First-principles data

## hydroxylated monoclinic HfO2(001), with 7.6 bridging OH per nm², after replacing 7.6 OH per nm² by F, 1.05 nm² cell
rev-vdW-DF2//r2SCAN+rVV10 results
shift of the vacuum level from the unmodified surface, relative to the potential deep in the slab: 0.85 eV